According to r2SCAN-D4//PBE0-D3(BJ), the gas-phase reaction SbH2(OH) → SbH + H2O (remark: not checked against measurements; the products need a change of spin) has a single-step barrier height in enthalpy at 298 K of 190.5 kJ mol⁻¹.
At the PBE0-D3(BJ) level, the gas-phase reaction TiCp2Cl2 + HF → TiCp2FCl + HCl (remark: not checked against measurements; the barrier from the reactants' complex may be much higher) shows an apparent enthalpy barrier of the single step at 298 K, relative to infinitely separated reactants of 46.8 kJ mol⁻¹ and an activation entropy at 298 K and 1 bar for a single step, relative to separated reactants of -141 J/(mol K).
According to CCSD(T)//PBE0-D3(BJ), the gas-phase reaction SiH3(NsBu2) + NH3 → SiH3(NH2) + HNsBu2 (remark: not checked against measurements; the barrier from the reactants' complex may be much higher) has an apparent enthalpy barrier of the single step at 298 K, relative to infinitely separated reactants of 119.6 kJ mol⁻¹.
At the ωB97M-V//ωB97X-D3(BJ) level, the vapor-phase conversion of Co(CO)2(NO) into CoH(CH3)(CO)2(NO) via CH4 oxidative addition (remark: this method missed its lab check on activation energies; spin-contaminated) shows a Δ‡H at 298 K (singlet PES, referenced to separated reactants) of 128.3 kJ mol⁻¹.
At the PBE0-D3(BJ) level, the gas-phase reaction POCl3 + NH3 → POCl2(NH2) + HCl (remark: not checked against measurements; the barrier from the reactants' complex may be much higher) shows an apparent enthalpy barrier of the single step at 298 K, relative to infinitely separated reactants of 90.5 kJ mol⁻¹ and an activation entropy at 298 K and 1 bar for a single step, relative to separated reactants of -142 J/(mol K).
According to CCSD(T)//PBE0-D3(BJ), the gas-phase reaction Ga(NEt2) → Ga(NHEt) + C2H4 (remark: not checked against measurements; a lower saddle may have been missed) has a single-step barrier height in enthalpy at 298 K of 275.5 kJ mol⁻¹.
At the PW6B95-D3(BJ)//ωB97X-D3(BJ) level, the gas-phase silylation Mo(CH2CHCH2)Cp(CO)2 + SiH4 → Mo(SiH3)Cp(CO)2 + CH3CHCH2 (remark: not checked against measurements; part of the path wasn't followed, so the barrier may be higher) shows a Δ‡H at 298 K (singlet PES, referenced to separated reactants) of 115.2 kJ mol⁻¹.
According to CCSD(T)//PBE0-D3(BJ), the gas-phase reaction Al(CH3O)(CH3)2 → AlH(CH3)2 + HCHO (remark: the same calculation in ωB97M-V missed its lab check on main-group barriers; the saddle lies below the separated products) has an activation enthalpy of an individual reaction step at 298 K of 191.4 kJ mol⁻¹.
According to PBE0-D3(BJ), the gas-phase reaction Te(NMe2)2 → TeH(NMe2) + MeN=CH2 (remark: not checked against measurements) has a single-step barrier height in enthalpy at 298 K of 179.6 kJ mol⁻¹ and a molar entropy of activation for one step at 298 K and 1 bar of 11 J/(mol K).
At the ωB97M(2)//PBE0-D3(BJ) level, the gas-phase reaction InEt2(hmds) + NH3 → InEt(NH2)(hmds) + C2H6 (hmds: bis(trimethylsilyl)amido) (remark: not checked against measurements; the barrier from the reactants' complex may be much higher) shows an apparent enthalpy barrier of the single step at 298 K, relative to infinitely separated reactants of 84.8 kJ mol⁻¹.
At the ωB97M(2)//PBE0-D3(BJ) level, the gas-phase reaction Ta(NEt2)5 → Ta(NHEt)(NEt2)4 + C2H4 (remark: not checked against measurements) shows a single-step barrier height in enthalpy at 298 K of 288.7 kJ mol⁻¹.
According to PW6B95-D3(BJ)//ωB97X-D3(BJ), the gas-phase addition CrO2Cl2 + H2 → Cr(OH)2Cl2 (remark: not checked against measurements) has a Δ‡H at 298 K (singlet PES, referenced to separated reactants) of 123.1 kJ mol⁻¹.